Calculated properties

* CaH₄C₄O₆ [C222₁, orthorhombic]: r²SCAN a-axis electron effective mass 2.6 m_0, me* along b 3.9 m_0, conduction-band effective mass along c 7.3 m_0
* HfCoB₄ [Pbam, orthorhombic]: r²SCAN EFG tensor eigenvalue Vzz for Hf 3.96 ×10²¹ V/m², EFG asymmetry parameter η at the Hf site 0.51, magnitude of the Hf quadrupole coupling constant 323 MHz, maximum hafnium nuclear quadrupole resonance (NQR) frequency 67.3 MHz, EFG tensor eigenvalue Vzz for Co 3.53 ×10²¹ V/m², EFG asymmetry parameter η at the Co site 0.86
* Hf₂TiNiRh₂Al₃ [Amm2, orthorhombic]: r²SCAN lightness in the CIE L*a*b* color space 79, a* -1, CIELAB b* 2, CIELAB chroma C* 2
* Tl₃DyAs₂O₆ [P-3m1, trigonal]: r²SCAN hole eff. mass (ab plane) 1.9 m_0, hole effective mass along the c axis 0.63 m_0